formula	space group	system	functional	remark	result
gas-phase dissociation InMe2(SMe) → InMe(SMe) + CH3	-	-	PBE0-D3(BJ)//ωB97X-D3(BJ)	not checked against measurements	bond dissociation energy at 0 K 2.56 eV
beta-silicon nitride	P6$_{3}$/m	Si antisite on the N site next to interstitial O, charge 0, spin 1/2, on the N site with 3 Si at a mean 1.74 Å, about C1 symmetry, nucleus: O with 2 Si at 1.63 to 1.65 Å, part of the defect, 2.8 Å from the atom with the most spin	HSE06	this charge is never the stable one	isotropic ¹⁷O hyperfine coupling a -18.7 MHz; axial ¹⁷O hyperfine coupling b (A∥ = a + 2b) -6.51 MHz; quadrupole coupling eQVzz/h of ¹⁷O -5.47 MHz; field-gradient asymmetry η 0.41; net spin on the atom (in its Voronoi cell) 0.044 electrons; net s spin on the atom (in its PAW sphere) 0.002 electrons
otherwise clean Ge(001)-2×1 under −1.5% in-plane strain	-	reaction SiH2* → SiH* + H* (decomposition of an adsorbed fragment; the group's H moves to a surface Ge atom that is bonded to its site) bridging neighbouring atoms of two dimers in one row (Ge and Ge), 2.48 nm² cell	transition-state theory on HSE06-D3(BJ)//r²SCAN+rVV10	r2SCAN+rVV10 missed its lab check on barriers	log10 of the rate constant of crossing the barrier in s⁻¹ (300 °C) 3.1; log10 of the rate constant of crossing the barrier in s⁻¹ (400 °C) 4.6; log10 of the rate constant of crossing the barrier in s⁻¹ (500 °C) 5.7
the gas-phase reaction W(vtms)(CO)5 → W(vtms)(CO)4 + CO	-	vtms: vinyltrimethylsilane	a collision-limit estimate on ωB97M(2)//PBE0-D3(BJ)	not checked against measurements	log10 of an upper bound on the high-pressure rate constant in s⁻¹ (200 °C) 3.3; log10 of an upper bound on the high-pressure rate constant in s⁻¹ (300 °C) 5.8; log10 of an upper bound on the high-pressure rate constant in s⁻¹ (400 °C) 7.6
the gas-phase dissociation Pt(OH)2 → Pt(OH) + OH	-	-	ωB97M-V//ωB97X-D3(BJ)	not checked against measurements; a ground state's spin is unsure	bond dissociation energy at 0 K 3.49 eV
adsorbed N$_{2}$ on CH$_{3}$-terminated amorphous SiO$_{2}$, with 4.1 CH$_{3}$ per nm² bonded to surface Si	-	coverage 0.69 per nm², intact	rev-vdW-DF2//r²SCAN+rVV10	not checked against measurements; one small patch, and a learned potential made the glass	adsorption energy (negative if bound) -0.18 eV
wurtzite GaN with La on 25% of the cation sites	-	stress-free, one quasi-random Ga36La12N48 cell, uniform polarization reversal through the layered hexagonal structure	LDA	the same calculation in r2SCAN+rVV10 missed its lab check; real films switch at far lower fields	intrinsic coercive field from the path's steepest slope (forward) 34.5 MV/cm; intrinsic coercive field from the path's steepest slope (backward) 33.6 MV/cm
amorphous HfO2 with 6.7 OH per nm²	-	reaction HfCl4 → HfCl3* + Cl* at a full inhibitor layer of 3-hexyne (bound by hexyne + H* → C6H11*; 2.5 per nm²), 1.19 nm² cell, gas at 10 Pa	transition-state theory on r²SCAN+rVV10	not checked against measurements; a lower path may exist; from a constrained structure, not a true saddle; includes a rearrangement of the surface; one patch of a glass that a learned potential made; the product can fall back, so it assumes a further step that takes 1 s; the top may be a constrained point on the way into the layer; with estimated vibrations	log10 of the net rate per site in s⁻¹, ignoring competing reactions (150 °C) -6.8; log10 of the net rate per site in s⁻¹, ignoring competing reactions (250 °C) -4.4; log10 of the net rate per site in s⁻¹, ignoring competing reactions (350 °C) -4.7